According to a photodiode's simulation (drift-diffusion, with HSE06's gap and AMSET on r2SCAN's bands), Na4Bi2O5 (P-1) has a photodiode bandwidth of 0.45 GHz, a bandwidth-efficiency product of 0.45 GHz, a saturation current density of 26.6 A/cm² and a quantum efficiency at 248 nm of 100 %.
At the a photodiode's simulation (drift-diffusion, with HSE06's gap and AMSET on r2SCAN's bands) level, BaSF (C2/m) (remark: for evenly absorbed light, since the calculation absorbs none) shows a photodiode bandwidth of 0.12 GHz and a saturation current density of 25.5 A/cm².
At the a photodiode's simulation (drift-diffusion, with HSE06's gap and AMSET on r2SCAN's bands) level, barium metasilicate (C2/c) (remark: for evenly absorbed light, since the calculation absorbs none) shows a photodiode bandwidth of 0.19 GHz and a saturation current density of 61.5 A/cm².
According to a photodiode's simulation (drift-diffusion, with HSE06's gap and AMSET on r2SCAN's bands), HfTeO5 (C2/c) has a photodiode bandwidth of 1.26 GHz, a bandwidth-efficiency product of 0.66 GHz, a saturation current density of 428.7 A/cm² and a quantum efficiency at 248 nm of 52 %.
At the a photodiode's simulation (drift-diffusion, with HSE06's gap and AMSET on r2SCAN's bands) level, Zn2GeS4 (I-42m) (remark: for evenly absorbed light, since the calculation absorbs none) shows a photodiode bandwidth of 9.05 GHz and a saturation current density of 3149.8 A/cm².
According to a photodiode's simulation (drift-diffusion from r2SCAN and HSE06, with an input set by hand), LiAgGeF6 (P-31c) (wavelength: 193, thickness: 2000, diameter: 50, bias: 3, gap: HSE06, bands: semilocal, hole mobility: 0.68) (remark: with an input set by hand) has a photodiode bandwidth of 0.76 GHz, a quantum efficiency at 193 nm of 100 %, a bandwidth-efficiency product of 0.76 GHz and a saturation current density of 46.4 A/cm².
According to a photodiode's simulation (drift-diffusion from r2SCAN+rVV10 and HSE06, with an input set by hand), CdGa4Sb4Se (R3m) (wavelength: 940, thickness: 600, diameter: 5, bias: 1.2, gap: HSE06, bands: hse06, hole mobility: 270) (remark: with an input set by hand) has a photodiode bandwidth of 91.22 GHz, a quantum efficiency at 940 nm of 86 %, a bandwidth-efficiency product of 78.55 GHz and a saturation current density of 28778.4 A/cm².
At the a photodiode's simulation (drift-diffusion from r2SCAN and HSE06, with an input set by hand) level, calcium orthostannate (Pbam) (wavelength: 203, thickness: 2000, diameter: 50, bias: 3, gap: HSE06, bands: semilocal, shift: 1.24) (remark: with an input set by hand) shows a photodiode bandwidth of 6.45 GHz, a quantum efficiency at 203 nm of 100 %, a bandwidth-efficiency product of 6.45 GHz and a saturation current density of 716.2 A/cm².
According to a photodiode's simulation (drift-diffusion, with G0W0's gap and AMSET on r2SCAN's bands), orthorhombic InS (Pnnm) (wavelength: 405, thickness: 500, diameter: 20, bias: 1.2, gap: G0W0, bands: semilocal) has a photodiode bandwidth of 26.37 GHz, a quantum efficiency at 405 nm of 100 %, a bandwidth-efficiency product of 26.37 GHz and a saturation current density of 4997.7 A/cm².
At the a photodiode's simulation (drift-diffusion, with HSE06's gap and AMSET on r2SCAN's bands) level, TlLaS2 (R-3m) (remark: for evenly absorbed light, since the calculation absorbs none) shows a photodiode bandwidth of 2.31 GHz and a saturation current density of 1397.4 A/cm².
According to a photodiode's simulation (drift-diffusion, with HSE06's gap and AMSET on r2SCAN's bands), NaLiTe (Pnma) has a photodiode bandwidth of 1.93 GHz, a bandwidth-efficiency product of 1.37 GHz, a saturation current density of 367.0 A/cm² and a quantum efficiency at 355 nm of 71 %.
According to a photodiode's simulation (drift-diffusion, with HSE06's gap and carriers and r2SCAN+rVV10's spectrum), ZnGa2TeSe3 (P2/m) has a photodiode bandwidth of 3.04 GHz, a bandwidth-efficiency product of 0.85 GHz, a saturation current density of 683.6 A/cm² and a quantum efficiency at 980 nm of 28 %.
According to a photodiode's simulation (drift-diffusion, with HSE06's gap and AMSET on r2SCAN's bands), K2NiF4-type CaNdAlO4 (I4mm) has a photodiode bandwidth of 3.80 GHz, a bandwidth-efficiency product of 3.80 GHz, a saturation current density of 613.3 A/cm² and a quantum efficiency at 193 nm of 100 %.
At the a photodiode's simulation (drift-diffusion, with HSE06's gap and AMSET on r2SCAN's bands) level, Ho2S3 (Pnma) shows a photodiode bandwidth of 3.42 GHz, a bandwidth-efficiency product of 3.42 GHz, a saturation current density of 273.8 A/cm² and a quantum efficiency at 355 nm of 100 %.
According to a photodiode's simulation (drift-diffusion, with HSE06's gap and AMSET on r2SCAN's bands), Cs2Se5 (P212121) has a photodiode bandwidth of 0.26 GHz, a bandwidth-efficiency product of 0.25 GHz, a saturation current density of 20.3 A/cm² and a quantum efficiency at 670 nm of 98 %.
According to a photodiode's simulation (drift-diffusion, with HSE06's gap and AMSET on r2SCAN's bands), orthorhombic barium disilicide has a photodiode bandwidth of 1.35 GHz, a bandwidth-efficiency product of 1.35 GHz, a saturation current density of 89.4 A/cm² and a quantum efficiency at 193 nm of 100 %.